Calculated properties

Within SevenNet-l3i5 (machine-learned potential), monoclinic LaYTa$_2$O$_8$ (space group P2) (biaxial ε$_∥$ = +0.8%, (001) plane) is found to have an energy relative to the unstrained cell of 1.012 meV/atom and a mean in-plane stress, positive in tension of 1.488 GPa.

Within MACE-MPA-0 (machine-learned potential), trigonal La$_2$YLuO$_6$ (space group P3m1) (+1% [0001] uniaxial strain) is found to have a volume of 15 Å³/atom.

A sheet of MoSTe was studied in revPBE+SOC (remark: doubtful), where its ionization potential equals 5.8 eV.

Within DFT-PBEsol, tetragonal zirconium dihydride is found to have a density of states within about 0.2 eV of the Fermi level of 0.196 states/eV per atom, a mean Fermi velocity of 4.595 10⁵ m/s, a shear modulus (Hill average) of 33.17 GPa, a Young's modulus (Hill average) of 92.28 GPa, an elastic constant C11 of 240.5 GPa and an elastic constant C12 of 100.0 GPa.

tetragonal Ruddlesden-Popper Sr3Hf2O7 (space group I4/mmm) was studied in DFT-r2SCAN, where its hole mass (harmonic mean over directions) equals 1.450 m_e.

rhombohedral Li$_2$MgSiGe$_2$ (space group R3m) was studied in PET-OMat-S (machine-learned potential), where its bulk modulus equals 45 GPa.

Within DFT-PBEsol, HfTi3Si4 (space group Pmmm) (-1% uniaxial strain along [010]) is found to have a longest distance from Si to its first shell of neighbours of 2.880 Å and a mean transverse strain of 0.314 %.

Within DFT-r2SCAN, orthorhombic Sn$_4$SSe$_2$Te (space group Pmmm) is found to have a volume of 28 Å³/atom.